{"compound": "clean amorphous InGaZnO4", "system": "surface Zn atom (bonded to 3 O, and to Cl of the adsorbate; 1.7 Å below the adsorbate-free surface's top heavy atom) beside intact adsorbed AlCl3, coverage 0.86 per nm²", "method": "HSE06 ΔSCF on r2SCAN+rVV10 geometries", "remark": "its lab check passed, but had no case like this; one small patch, and a learned potential made the glass; its calibration, in a metal, may not carry over", "Zn 2p3/2 XPS peak position on a binding-energy scale zeroed at the adsorbate-free surface's vacuum level and calibrated with one measured line [eV]": 1027.82}
{"compound": "atomic H adsorbed on fluorinated monoclinic HfO2(-111), with 18.3 F per nm²", "system": "coverage 0.76 per nm²", "method": "r2SCAN+rVV10", "remark": "the surface is metastable, as it has a lower form; a bond of the surface opens", "sum of the net atomic Bader charges over the adsorbate [e]": 0.76, "adsorbate-induced shift of the vacuum level [eV]": -0.21, "modulus of the adsorbate's Hirshfeld-projected spin magnetic moment [μ_B]": 0.00}
{"compound": "Li at an W site in a-W2N", "system": "mean over sites", "method": "r2SCAN", "remark": "not checked against measurements; a learned potential made the glass; sites were chosen for an easy hop of the host's atom", "activation barrier for a jump into an adjacent vacant W site [eV]": 0.34}
{"compound": "reaction Ni(iPr-amd)2(g) + 2/3 Si3H8(g) → NiSi2(s) + 2 CH3CH(CH3)NC(CH3)NC(CH3)CH3(g) + 11/3 H2(g)", "system": "iPr-amd: N,N'-diisopropylacetamidinate", "method": "optB88-vdW//rev-vdW-DF2", "remark": "this method missed its lab check, putting depositions too far uphill", "reaction energy (electronic) [eV]": -0.37, "reaction Gibbs energy at 200 °C with all gaseous species at partial pressures of 1 bar [eV]": -3.36, "reaction Gibbs energy at 300 °C with all gaseous species at partial pressures of 1 bar [eV]": -3.89, "reaction Gibbs energy at 400 °C with all gaseous species at partial pressures of 1 bar [eV]": -4.42}
{"compound": "gas-phase reaction Y(SH)3 → Y(SH)2 + SH", "method": "PBE0-D3(BJ)", "r(Y-S), leaving ligand, reactant geometry [Å]": 2.544, "total Mayer-Wiberg bond order to the leaving ligand": 1.01, "compliance-based force constant of the bond that breaks [N/m]": 155, "atoms-in-molecules (AIM) charge on the leaving ligand in the reactant [e]": -0.67, "unrelaxed electronic dissociation energy [kJ/mol]": 400}
{"compound": "a-InGaZnO (In:Ga:Zn = 5:1:6)", "system": "In atom (with a share of the trapped electrons; neighbours O at 2.20, 2.23 and 2.25 Å; nearest metal Zn at 2.72 Å; 1.54 Å from the defect) at an O vacancy (charge 0; the missing O was bonded to 3 In and 1 Zn; nearest metals In at 1.5 Å, Zn at 1.8 Å, In at 2.3 Å, In at 2.9 Å and Zn at 3.3 Å)", "method": "LAK on r2SCAN geometries", "remark": "such values missed their lab check, which had only other elements; a learned potential made the glass; the sign means little, as η is near 1", "nuclear quadrupole interaction constant C_Q(¹¹⁵In) [MHz]": 220, "EFG tensor asymmetry": 0.94}
{"compound": "a-InGaZnO (In:Ga:Zn = 4:2:3)", "system": "O atom (of a hydroxyl; neighbours In at 2.17 Å (which has 5 O), In at 2.32 Å (6 O), In at 2.43 Å (5 O); H at 0.977 Å; 0.98 Å from the defect) at an O vacancy holding two H (charge +2; as one H on metal and a hydroxyl; the missing O was bonded to 3 In; nearest metals In at 2.1 Å, In at 2.5 Å, Zn at 2.8 Å, In at 2.9 Å and Zn at 3.4 Å)", "method": "r2SCAN", "remark": "such values missed their lab check; a learned potential made the glass", "¹⁷O quadrupolar coupling constant C_Q [MHz]": -5.78, "EFG tensor asymmetry": 0.64}
{"compound": "amorphous TiO2 film surface with an areal OH density of 4.1/nm²", "system": "reaction O-H* + Ru(EtCp)2 → O-Ru(EtCp)* + EtCpH (Ru(EtCp)2 = bis(ethylcyclopentadienyl)ruthenium) at a full inhibitor layer of butanethiol (bound by BuSH + OH* → C4H9S* + H2O; 2.7 per nm²), 1.46 nm² cell", "method": "optB88-vdW//r2SCAN+rVV10", "remark": "not checked against measurements; an unconfirmed saddle; one patch of a glass that a learned potential made", "transition-state level, with the zero of energy at the separated reactants [eV]": 1.14, "reaction barrier from the adsorbed state [eV]": 2.28, "shift of the transition-state energy by the inhibitor, inhibited less uninhibited surface, each at its best site [eV]": 1.11}